{"formula": "amorphous HfO2 with 6.7 OH per nm²", "case": "F atom (bonded to C; one of 3 alike) of intact adsorbed CF3COOH, coverage 0.84 per nm²", "xc": "r2SCAN+rVV10", "remark": "one small patch, and a learned potential made the glass; at best metastable, as a reacted form is lower; a bond of the surface opens", "d_F-C [Å]": 1.34, "perpendicular height above the outermost heavy atom of the adsorbate-free substrate [Å]": 1.0}
{"formula": "4H-silicon carbide", "case": "complex formed by F at an interstitial site and substitutional vanadium on the Si site, 4H polytype, charge +2, Cs symmetry", "xc": "PBEsol at r2SCAN's lattice", "d(F–C) at the defect [Å]": 1.453}
{"formula": "α-cristobalite SiO2(101) surface with 2.4 OSi(CH3)3 and 2.4 OH groups per nm²", "case": "F atom (bonded to C of the surface) of reacted ClF3 (split into CH3Cl (with CH3 from the slab, with no bond to the surface), CH3F (with CH3 from the slab, with no bond to the surface) and 2 × F (on Si)), coverage 0.61 per nm²", "xc": "r2SCAN+rVV10", "remark": "one of several forms of this termination; other products may be lower", "r(F_ads–C_surf) [Å]": 1.40, "perpendicular height above the outermost heavy atom of the adsorbate-free substrate [Å]": 1.9}